Computed values

Calculations on B13C2 in R-3m with BLYP yield a formation energy from the elements of -0.15 eV atom⁻¹.

With DFT (PBEsol), we obtain for ordered Al0.8Ga0.2P in I-4 a formation energy from the elements of -0.54 eV atom⁻¹.

Calculations on CuInGeS4 in I-4 with hybrid DFT (HSE06) yield a formation energy from the elements of -0.52 eV atom⁻¹.

With r²SCAN-L, we obtain for CuGe2P3 in Imm2 a formation energy from the elements of -0.11 eV atom⁻¹.

Calculations on the W-Ti compound WTi4 in C2/m with DFT (PBEsol) yield a formation energy from the elements of 0.01 eV atom⁻¹.

Calculations on SnGe2SeTe2 in I4/mmm with vdW-DF-cx (remark: doubtful: it includes the strain energy of another functional's geometry) yield a formation energy from the elements of -0.21 eV atom⁻¹.

Calculations on CsScTe2 in Ama2 with hybrid DFT (HSE06) yield a formation energy from the elements of -1.35 eV atom⁻¹.

With optB86b-vdW, we obtain for lutetium indium carbide (LuIn3C3) in P6_3/mmc (remark: doubtful: it includes the strain energy of another functional's geometry) a formation energy from the elements of 0.47 eV atom⁻¹.

Calculations on Sc2MnRuCo4C2 in I4/mmm with SOGGA (remark: doubtful: it includes the strain energy of another functional's geometry) yield a formation energy from the elements of -0.28 eV atom⁻¹.

With PET-OMat-S (machine-learned potential), we obtain for the Fe-In compound FeIn2 in Fddd (remark: not the ground state; doubtful: it relaxed to a cell whose proportions differ from the given one's by over 8%) a formation energy from the elements of 0.34 eV atom⁻¹.

With DFT (PBEsol), we obtain for RuAuF6 in R-3m a formation energy from the elements of -1.30 eV atom⁻¹.

Calculations on In3BN2P2 in P3m1 with DFT (r2SCAN) yield a formation energy from the elements of -0.05 eV atom⁻¹.